Within r2SCAN+rVV10, Al2BaTe4 in Cccm, No. 66 is found to have a density ρ of 4.72 g/cm3, a decomposition energy ΔE_d (compound minus competing phases) of -68 meV atom⁻¹ and an E_coh of 3.88 eV per atom. Al3ScC3 in P63/mmc, No. 194 was studied in a fit to the RPA's screening (on r2SCAN's bands), where its inverse screening radius equals 1.35 Å⁻¹. Within a search for hops corrected in HSE06 (with a learned potential, which alone relaxed some or all structures), BiRhTeO6 in P-31c (ion: O, by: vacancy, directions: 1) (remark: here with no correction for the supercell's size) is found to have an O vacancy migration barrier along the lowest-energy path (HSE06) of 1.87 eV. MgAgAs-type hafnium nickel tin was studied in r2SCANh, where its E_form equals -0.72 eV per atom.